Formula  Symmetry  System  Method  Remark  Result
gaseous GeH3GeH3  -  -  ωB97X-D3(BJ)  -  dipole moment μ 0.00 D
gaseous SiOF(OH)  -  name: fluoro(hydroxo)oxosilicon  ωB97M-V//ωB97X-D3(BJ)  not checked against measurements  vertical ionization potential 11.54 eV; adiabatic ionization energy 10.90 eV; vertical electron affinity 0.15 eV; adiabatic electron affinity 0.98 eV; anion vertical detachment energy 2.27 eV
SiC  F-43m, #216  interstitial H at the C-core 90° Lomer dislocation, Burgers vector 1/2⟨110⟩, line along ⟨110⟩, glide plane (001), core structure: 5/7 ring, one defect per 12.3 Å of line  r²SCAN  this method missed its lab check in Si; the crystal between the cell's cores is strongly sheared  binding energy to the dislocation (positive = attractive) at a Fermi level 0.34 eV above the VBM 1.31 eV; binding energy to the dislocation (positive = attractive) at a Fermi level 1.66 eV above the VBM 1.12 eV
amorphous In-Ga-Zn-O (In:Ga:Zn = 2:1:2)  -  Ga atom (bonded to 4 O at 1.79 to 1.87 Å) (the higher in coupling of 2 such), defect-free, melt-quenched sample 4  HSE06 on r2SCAN geometries  such values missed their lab check; a learned potential made the glass  nuclear quadrupole coupling constant C_Q of ⁷¹Ga -13.8 MHz
gas-phase dissociative ionization e⁻ + GaMe2(NHtBu) → GaMe2⁺ + NHtBu + 2 e⁻  -  -  r2SCAN-D4//ωB97X-D3(BJ)  not checked against measurements  thermochemical threshold at 0 K 9.48 eV
gas-phase dissociation FNO2⁺ (in loosely held pieces) → FNO⁺ (as loosely held pieces) + O  -  -  ωB97M-V//ωB97X-D3(BJ)  not checked against measurements  dissociation energy (T = 0 K) 2.79 eV
Si₂CN₄  Aea2, #41  point defect Naᵢ, with Δμ_Na = -1.44 eV relative to the elemental phase  r2SCAN with HSE06 band edges  a lower state may be missing; the host itself is unstable; the chemical potentials are unsure; not checked against measurements  formation energy at the VBM for charge state +1 -2.19 eV; formation energy with the Fermi level at midgap 0.69 eV
TaN  P-6m2, #187  point defect Si_Ta, Δμ_i ≤ 0 and vacancy E_f ≥ 0 as the only bounds on the rich limits, no limits from other compounds  r²SCAN  not checked against measurements  solution energy of Si under Ta-rich conditions, relative to bulk Si 4.32 eV; solution energy of Si under N-rich conditions, relative to bulk Si 1.67 eV
interstitial O near the a-Al₂O₃/a-InGaZn₄O₇ interface  -  within the a-Al₂O₃ film, 1.4 Å away from interface no. 2, (2 Al, 1 In)-coordinated at net charge +1, (2 Al, 1 In)-coordinated at net charge -2  HSE  one site in one model; a metastable level; the glass itself may hold the carrier; the defect moves or rebonds away from this site; its depth differs with its charge; this method missed its lab check; includes rebonding  configuration-coordinate difference ΔQ between the 0 and -1 charge states 19.9 amu^½ Å
the gas-phase reaction SiCl3(CH2CH2CH3) + Si(OH)(OSiH3)3 → SiCl2(OH)(CH2CH2CH3) + SiCl(OSiH3)3  -  second reactant: a molecular model of a lone silanol; surface modeled: silica  ωB97X-D3(BJ)  -  ΔS_r(T = 298 K, P = 1 bar) 3.7 J/(mol K); ΔZPVE from reactants to products -0.4 kJ mol⁻¹
Gd-doped, O-deficient tetragonal ZrO₂ (P42/nmc) with Gd on 18.8% of cation sites and compensating vacancies on 4.69% of O sites  -  fully relaxed, single Zr₂₆Gd₆O₆₁ SQS  HSE06 on r2SCAN+rVV10 geometries  the same calculation in r2SCAN+rVV10 missed its lab check; the polar phase is strongly distorted; a more distorted form of the stress-free polar phase is lower; nearer to cubic than to tetragonal  E − E_Pca2_1 -65.0 meV per formula unit
gaseous CoF(CO)  -  name: carbonylfluorocobalt  ωB97X-D3(BJ)  -  Co–F separation 1.788 Å; Co–C separation 1.796 Å; C–Co–F angle 180 deg
gas-phase dissociative ionization e⁻ + SiCl(OMe)2 → SiCl(OMe) + OCH3⁺ (rearranged) + 2 e⁻  -  -  B2GP-PLYP-D3(BJ)//ωB97X-D3(BJ)  not checked against measurements  thermochemical threshold at 0 K 10.08 eV
Rh  Fm-3m, #225  freestanding 1.21-nm-thick (110)-oriented thin film, 9 atomic planes, ordered array of 9.8 O adatoms per nm² on the upper surface, at 300 K, current flow in the [1-10] direction, resolved by projecting onto atom-centered spheres  r²SCAN  magnetic here, unlike the bulk, perhaps spuriously; functionals differ widely on its moments; another spin state competes  relative contribution of adsorbed oxygen to the ballistic conductance 2.5 %; fraction of the ballistic conductance carried by layer 1 from the top 10.6 %; fraction of the ballistic conductance carried by layer 2 from the top 13.0 %; fraction of the ballistic conductance carried by layer 3 from the top 11.3 %; fraction of the ballistic conductance carried by layer 4 from the top 9.9 %; fraction of the ballistic conductance carried by layer 5 from the top 10.5 %
Ru monomer on a pseudomorphic Co monolayer supported on Ru(0001)  -  -  RPBE  not checked against measurements; the adatom is metastable, as it's lower once it enters or rearranges the surface; it's partly embedded in the top layer; functionals disagree on its spin; the added element's arrangement is assumed  E_exch, barrier for swapping with a top-layer atom 0.359 eV
α-cristobalite SiO2(101) with 4.9 single silanols per nm²  -  band of the umbrella of CH3 bonded to O (3 modes per cell) at the reacting site after the step O-H* + Hf(OMe)4 → O-Hf(OMe)3* + MeOH, 1.6 nm² cell  GGA-PBEsol  not checked against measurements; the product may have lower forms; rough, from few k-points  absolute IR intensity A per cell (E ∥ surface, both directions summed) 4.5 km/mol
β-Si₃N₄(0001) with 6.0 × 10¹⁴ cm⁻² OH and 6.0 × 10¹⁴ cm⁻² NH  -  reaction O-H* + Mo(NtBu)2(NMe2)2 → O-Mo(NtBu)2(NMe2)* + HNMe2 (Mo(NtBu)2(NMe2)2 = bis(tert-butylimido)bis(dimethylamido)molybdenum), 1.50 nm² periodic slab model  ωB97M-V//r2SCAN+rVV10  not checked against measurements; the slab has a lower form  ΔE, separated reactants → adsorbed products -1.91 eV; ΔE, separated reactants → separated products -1.39 eV; desorption energy E_des of the gas-phase product 0.52 eV
Mo–O bond-breaking reaction of the MoO₃ model cluster MoO₂(OH)-OMoO₂OH with HO₂⁻ (O–O bond retained) in water  -  with 3 extra explicit water molecules and 1 M etchant, route where the new group first attaches to the metal  ωB97M-V/SMD//B3LYP-D4  this method missed its lab check; includes the metal's uptake of water; the metal may hold too few waters; forms with a further bridge, which can be much lower, were left out  G_rel of the reactant complex (RC) at 25 °C, with the infinitely separated reactants set to zero -78.8 kJ mol⁻¹; ΔG(INT1) at 25 °C relative to separated reactants (scissile bond intact, incoming non-water ligand coordinated to the metal) -73.7 kJ mol⁻¹; Gibbs free energy change from the isolated reactants to the second transition state (hydrogen transfer) at 25 °C -55.6 kJ mol⁻¹; Gibbs free energy of the second intermediate (bond intact, new non-water ligand on the metal) relative to the separated reactants at 25 °C -98.5 kJ mol⁻¹; relative Gibbs energy of the post-reaction complex (25 °C, separated reactants as zero) -71.8 kJ mol⁻¹
clean InP(110)  -  Xe atom (no bond to the surface) of reacted XeF2 (split into Xe (with no bond to the surface), F (on P) and F (on In)), 0.68 nm⁻² coverage  PBEsol ΔSCF on r2SCAN+rVV10 geometries  not checked against measurements; other products may be lower  shift in Xe 3d5/2 core ionisation energy relative to xenon attached to 2 F in XeF₂ gas -4.24 eV
amorphous InGaZnO4 of low density (5.24 g/cm³)  -  Ga atom (neighbours O at 1.85, 1.88, 1.95, 1.98 and 2.15 Å; nearest metal Zn at 3.03 Å), defect-free, quenched sample 2  r2SCAN ΔSCF  not checked against measurements; a learned potential made the glass  Ga 2p core-level binding energy shift relative to the Ga average in the defect-free film -0.17 eV
amorphous TiO₂ with 4.1 OH/nm²  -  reaction O-H* + Hf(OiPr)4 → O-Hf(OiPr)3* + iPrOH (Hf(OiPr)4 = tetraisopropoxohafnium), 1.46 nm² surface unit cell, gas-phase pressure of 10 Pa  transition-state theory on rev-vdW-DF2//r2SCAN+rVV10  this method missed its lab check on sticking probabilities; no saddle was found; one patch of a glass that a learned potential made; the path is probably at a poor site  log10 of the reactive sticking coefficient at 250 °C 0.0
amorphous In-Ga-Zn-O (In:Ga:Zn = 1:3:2)  -  O atom (bonded to 2 Ga and 1 Zn; 2.72 Å from the defect) at interstitial H (charge +1; as a hydroxyl; nearest metals Ga at 2.3 Å, Zn at 2.4 Å, Zn at 2.7 Å, Zn at 2.7 Å and Ga at 3.2 Å)  r²SCAN  not checked against measurements; a learned potential made the glass; without the cell's charged background, about 0.2 eV higher per unit of positive charge; with the core hole its sign may differ  initial-state O 1s binding energy relative to the average for oxygen in the defect-free film 0.28 eV; O 1s binding energy shift in the initial-state approximation, relative to the same atom without the defect 0.22 eV
nitrogen dangling bond backed by one aluminum and two gallium atoms in the vicinity of the Al₂O₃/Al₀.₂₅Ga₀.₇₅N(0001) interface  -  1.1 Å into the Al0.25Ga0.75N from interface 2, the N face, (000-1), of Al0.25Ga0.75N against Al2O3, total charge +1, reaction: among the atoms of N-H + H on an anion, a step that breaks N-H and O-H and forms N-H and O-H  r²SCAN  one path at one site in one model; a more direct path may be much lower; more than one step, with one saddle converged; not checked against measurements  E(TS) − E(neutral DB) − E(H₂, gas) − E(hole at Al₀.₂₅Ga₀.₇₅N VBM) -2.28 eV
a-SiOCN (11 at.% H, Si₄₀O₄₀N₁₈C₁₀H₁₄ supercell)  -  reaction Si-O + H2O → Si-OH + H-O of one molecule with one Si-O bond, at one 1.67 Å bond picked for a low product, with the attacked Si bonded to 3 O and 1 C, and the leaving O to 2 Si at an angle of 172° to the bond, at the transition state  r2SCAN+rVV10  the glass is a bond-switching model  QTAIM charge of the attacked Si center 3.08 e; partial charge (Bader) on the leaving O -1.53 e; partial charge (Bader) on the molecule's O -1.41 e; QTAIM charge of the transferred H atom 0.65 e